{"formula": "In3BP4", "sg": "Amm2", "xc": "SCAN+rVV10", "CBM effective mass [m₀]": 0.11}
{"formula": "PtCdF6", "sg": "P-31c", "xc": "MACE-MPA-0 (machine-learned potential)", "minimum optical phonon frequency ω_min at the Γ point (imaginary modes negative) [cm⁻¹]": 63.42}
{"formula": "ZrCrAl6", "sg": "P4/mmm", "xc": "TASK", "total magnetic moment per atom [Bohr magnetons per atom]": 0.3}
{"formula": "Ga4CuNi5", "sg": "P4/mmm", "case": "biaxial ε∥ = -0.8%, (001) plane", "xc": "DFT (PBEsol)", "V/N [Å³/atom]": 12}
{"formula": "hafnium silicate", "sg": "Cmmm", "case": "in the unit cell of TiSiO4", "xc": "WC", "hole effective mass mh* harmonically averaged over directions [m₀]": 1.617}
{"formula": "ordered Cd0.6Hg0.4S", "sg": "Imm2", "case": "biaxial ε∥ = -0.75%, (001) plane", "xc": "Stillinger-Weber (force field)", "E_strain [meV atom⁻¹]": 0.896, "mean in-plane normal stress in the tension-positive convention [GPa]": -0.776}
{"formula": "Ag2Ba", "sg": "P6/mmm", "xc": "r2SCAN meta-GGA", "θD^el [K]": 166.2}
{"formula": "Ni4Ti3Ge2Si2", "sg": "Immm", "case": "biaxial ε∥ = +2%, (001) plane", "xc": "DFT (PBEsol)", "V/N [Å³/atom]": 13}
{"formula": "BiInAu2Pt", "sg": "P3m1", "xc": "MACE-MPA-0 (machine-learned potential)", "elastic stiffness constant C11 [GPa]": 63.82, "elastic stiffness constant C12 [GPa]": 76.29, "elastic stiffness constant C13 [GPa]": 47.11, "elastic stiffness constant C33 [GPa]": 64.76, "elastic stiffness constant C44 [GPa]": -7.73}
{"formula": "Ga2PdCo2IrMn2", "sg": "P-4m2", "xc": "DFT (PBEsol)", "total magnetic moment per atom [Bohr magnetons per atom]": 1.1}
{"formula": "FeSi5", "sg": "I4/mcm", "case": "-1% biaxial strain in the (001) plane", "xc": "r2SCAN meta-GGA", "DOS near EF (about ±0.4 eV) [states/eV per atom]": 0.452, "E_strain [meV atom⁻¹]": 2.652, "mean in-plane normal stress in the tension-positive convention [GPa]": -3.393}
{"formula": "Mg2STe", "sg": "Fdd2", "xc": "HSEsol", "theoretical bandgap [eV]": 3.2}
{"formula": "Cu2NiAl2", "sg": "I4/mmm", "xc": "DFT (PBEsol)", "DOS near EF (about ±0.2 eV) [states/eV per atom]": 0.302}
{"formula": "NiCo4Ir3", "sg": "P4mm", "case": "in the unit cell of Ir3Co4Pt", "xc": "r2SCAN meta-GGA", "DOS near EF (about ±0.2 eV) [states/eV per atom]": 1.122, "spin polarization P close to the Fermi level [%]": -47.93, "maximum local spin moment [μ_B]": 2.158}
{"formula": "Al2Ga5Sb7", "sg": "I-4m2", "case": "uniaxial [001] strain of +1.2%", "xc": "PET-MAD-S 1.6+D3(BJ) (machine-learned potential)", "V/N [Å³/atom]": 29}
{"formula": "Pt3Ni5", "sg": "I-4m2", "xc": "DFT (PBEsol)", "formation energy per atom [eV per atom]": -0.1}